Simulation summary

## reaction Ta(N(CH3)2)5* → Ta(N(CH3)2)4* + N(CH3)2* on N-terminated ε-TaN(10-11)
rev-vdW-DF2 results
Ta–N distance in the transition state, breaking bond: 2.75 Å
absolute value of the transition-state imaginary frequency, frozen slab: 51 cm-1
transition-state net Bader charge of the adsorbate: -0.11 e
E_ZPE(TS) − E_ZPE(IS): -0.03 eV